First-principles data

compound, system, theory, remark, net Bader charge of the aluminum atom in the ground state [e], "Bader charge on core-ionised Al, counting the hole's positive charge [e]"
"hydroxylated α-Al2O3(0001), with 5.1 terminal OH and 5.1 bridging OH per nm²", "surface Al atom (bonded to 3 O, and to Cl of the adsorbate; 1.7 Å below the adsorbate-free surface's top heavy atom) beside reacted BCl3 (split into BCl2 (on O) and Cl (on Al)), coverage 0.73 per nm²", r²SCAN on r²SCAN+rVV10 geometries, other products may be lower, 2.46, 2.88